First-principles data

ωB97M-V/SMD//B3LYP-D4 predicts that Si-Ge bond oxidation by H₂O₂ + F⁻ (aqueous, SiGe cluster model Si(GeH₃)(OH)₂-GeH₃) (nonconcerted oxidation, 3 additional explicit H₂O, 1 M preformed etchant complex) (remark: this method missed its lab check; ωB97M-V's barriers for Ge and SiGe are far above those from measured etch rates) has a ΔG‡ at 25 °C (maximum rise in G from the reactants or any prior minimum) of 51.0 kJ/mol and a log10 of the Eyring rate constant per bond (s⁻¹) at 25 °C and 1 M preassociated etchant of 3.9. PBE0-D3(BJ)/SMD//B3LYP-D4 predicts that the breaking of the Si–N bond by an aqueous F⁻ ion in a Si(OSiH₃)₂(NH₂)-NHSiH₃ cluster representing silicon oxynitride (3 extra explicit H2O, [etchant] = 1 M, associative alternative to the lowest pathway found) (remark: this method missed its lab check; ωB97M-V's Si-N barriers are far below those from measured etch rates) has a ΔG‡ at 25 °C (maximum rise in G from the reactants or any prior minimum) of 89.2 kJ/mol. LC-ωPBE-D3(BJ)/SMD//B3LYP-D4 predicts that the aqueous cleavage of the Si-O bond of SiF3-OSi(OH)3 (a cluster model of SiO2) by NH2O⁻ (3 further explicit waters, etchant at 1 mol/L, associative path) (remark: this method missed its lab check) has a free energy of activation ΔG_act (25 °C, max. rise from reactants or any prior minimum, even off-path) of 55.4 kJ/mol and a log₁₀(k_TST/s⁻¹) per bond (25 °C, [etchant] = 1 M) of 3.1. PBE0-D3(BJ)/SMD//B3LYP-D4 predicts that Si nitride Si-N bond cleavage by HF + H₃O⁺ (SiF₃-NHSiH₃ cluster, water as solvent) (explicit solvation by 3 extra waters, 1 molar etchant in preassociated form, associative channel, distinct from the lowest channel identified) (remark: this method missed its lab check; rough, as a constrained structure stands in for a saddle; the vibrations don't confirm a saddle; a structure keeps a stray imaginary mode; ωB97M-V's Si-N barriers are far below those from measured etch rates) has a ΔG‡ at 25 °C (maximum rise in G from the reactants or any prior minimum) of 57.9 kJ/mol.